- dissociation of adsorbed SiHCl₂ into adsorbed SiCl₂ and H on Mo(321): rev-vdW-DF2 (remark: a reactant or product has no intact minimum; further bonds break past the saddle) Si–H distance in the transition state, breaking bond 2.04 angstrom, magnitude of the imaginary frequency at the transition state in the rigid-slab approximation 584 cm⁻¹, total net Bader charge of the adsorbed species in the TS geometry -0.97 e, ΔZPE‡ (forward) -0.06 eV
- gas-phase reaction BH2(OiPr) → BH3 + Me2CO: PBE0-D3(BJ) (remark: not checked against measurements) reaction enthalpy at 298 K 210.4 kJ mol⁻¹, reaction entropy at 298 K and 1 bar 159 J/(mol K)